When the Sc_Hf-Sc_Hf associate in monoclinic HfO2 is calculated with HSE06 (remark: the host may rearrange around Sc_Hf–Sc_Hf(+2); the host may rearrange around Sc_Hf–Sc_Hf(+1)), the double donor level (+2/+1) above E_v is 0.22 eV and the double donor level (+2/+1) below E_c is 5.47 eV. When the F_O defect in CuGaOS (P21/c, monoclinic) is calculated with r²SCAN with HSE06 band edges, the transition level (+1/−1) above E_v is 0.76 eV and the transition level (+1/−1) below E_c is 0.57 eV. We ran HSE06 on N on O's site in HfTiO4 (P2/c) (site 4g at 0.25 0.44 0.99) (remark: further charges may be stable) and found that its transition level (+3/+1) above E_v is 1.95 eV, its transition level (+3/+1) below E_c is 2.87 eV, its transition level (+1/−1) above E_v is 2.00 eV and its transition level (+1/−1) below E_c is 2.83 eV. We ran r²SCAN with HSE06 band edges on the H_i defect in orthorhombic Ru2Si3 and found that its donor level (+1/0) above E_v is 1.09 eV and its donor level (+1/0) below E_c is 0.01 eV. We ran r²SCAN with HSE06 band edges on the Li_Cd defect in CdSO4·H2O (P21/c, monoclinic) (remark: further charges may be stable) and found that its acceptor level (0/−1) above E_v is 1.75 eV and its acceptor level (0/−1) below E_c is 3.87 eV. We ran r²SCAN with HSE06 band edges on Cr on In's site in In2(CN2)3 (R-3c) (remark: further charges may be stable) and found that its donor level (+1/0) above E_v is 0.61 eV and its donor level (+1/0) below E_c is 2.75 eV. When the V_O defect in delta′-SrSiO3 (site 4e at 0.4 0.63 0.55) is calculated with r²SCAN with HSE06 band edges (remark: further charges may be stable), the transition level (+2/0) above E_v is 3.55 eV and the transition level (+2/0) below E_c is 2.96 eV. When the V_Y defect in C-type Y2O3 is calculated with r2SCAN (remark: the host may rearrange around v_Y(+1)), the donor level (+1/0) above E_v is 0.30 eV. When Y vacancy in M'-YTaO4 (P2/c) is calculated with r²SCAN with HSE06 band edges, the triple acceptor level (−2/−3) above E_v is 1.65 eV and the triple acceptor level (−2/−3) below E_c is 4.03 eV. When F on O's site in AgVO3·H2O (Pnma) (site 4c at 0.45 0.25 0.84) is calculated with r²SCAN+rVV10 with HSE06 band edges (remark: further charges may be stable), the donor level (+1/0) above E_v is 1.46 eV and the donor level (+1/0) below E_c is 1.87 eV. We ran HSE06 on interstitial H in Ba2TiSi2O8 (P4bm) and found that its donor level (+1/0) above E_v is 4.00 eV, its donor level (+1/0) below E_c is 1.84 eV, its acceptor level (0/−1) above E_v is 4.65 eV and its acceptor level (0/−1) below E_c is 1.20 eV. We ran r²SCAN with HSE06 band edges on Mg on Na's site in Na2Te2O5 (C2/c) (site 8f at 0.05 0.02 0.41) and found that its donor level (+1/0) above E_v is 2.91 eV, its donor level (+1/0) below E_c is 1.18 eV, its acceptor level (0/−1) above E_v is 3.09 eV and its acceptor level (0/−1) below E_c is 1.00 eV. We ran r²SCAN with HSE06 band edges on the N_Se defect in CuZn2AlSe4 (I-42m, tetragonal) (remark: further charges may be stable) and found that its acceptor level (0/−1) above E_v is 0.43 eV and its acceptor level (0/−1) below E_c is 1.81 eV. We ran r²SCAN+rVV10 with HSE06 band edges on the Er_Cd defect in Ag2CdSnS4 (Pc, monoclinic) (remark: 4f levels left out) and found that its donor level (+1/0) above E_v is 1.56 eV and its donor level (+1/0) below E_c is 0.02 eV. We ran r2SCAN on the Zn_Si-C_i associate in diamond cubic Si (remark: Zn_Si–C_i(0) can rearrange into a lower defect; Zn_Si–C_i(0) has rearranged away from the named sites; the host may rearrange around Zn_Si–C_i(0); Zn_Si–C_i can rearrange into a lower defect) and found that its acceptor level (0/−1) above E_v is 1.21 eV. When the P_S defect in Ta2Ni3S8 (Pbam, orthorhombic) (site 4g at 0.01 0.85 0) is calculated with HSE06, the acceptor level (0/−1) above E_v is 0.36 eV and the acceptor level (0/−1) below E_c is 0.73 eV.